Relaxed structures from a DFT study of a free-standing 0.8 nm diameter [110] nanowire of Pt2Si (I4/mmm); 18 atoms per repeat

They can include metastable forms, forms that only their symmetry keeps from distorting, and reference structures, such as a clean host or a free molecule. Many lattices were held, and may come from another functional.

A wire (12 Pt and 6 Si atoms), relaxed in PBEsol:
18
Lattice="5.5815 0 0 0 18.8 0 0 -9.4 16.2813" pbc="T F F"
Si 2.791 4 4.784
Pt 1.358 2.48 5.873
Pt 4.224 2.48 5.873
Pt 1.381 5.4 5.99
Pt 4.2 5.4 5.99
Si 0 3.875 7.303
Si 2.791 1.363 7.371
Si 2.791 6.766 7.365
Pt 1.385 5.285 8.738
Pt 4.197 5.285 8.738
Pt 1.382 2.532 8.801
Pt 4.2 2.532 8.801
Pt 1.396 8.016 8.796
Pt 4.185 8.016 8.796
Si 2.791 3.884 10.191
Si 0 6.706 10.186
Pt 1.396 5.289 11.469
Pt 4.186 5.289 11.469

A wire (12 Pt and 6 Si atoms), relaxed in r2SCAN:
18
Lattice="5.5815 0 0 0 18.8 0 0 -9.4 16.2813" pbc="T F F"
Si 2.791 4 4.776
Pt 1.362 2.473 5.867
Pt 4.219 2.473 5.867
Pt 1.384 5.408 5.975
Pt 4.198 5.408 5.975
Si 0 3.873 7.299
Si 2.791 1.352 7.372
Si 2.791 6.769 7.368
Pt 1.383 5.286 8.739
Pt 4.198 5.286 8.739
Pt 1.384 2.519 8.806
Pt 4.198 2.519 8.806
Pt 1.396 8.031 8.796
Pt 4.186 8.031 8.796
Si 2.791 3.886 10.194
Si 0 6.708 10.188
Pt 1.396 5.289 11.484
Pt 4.186 5.289 11.484
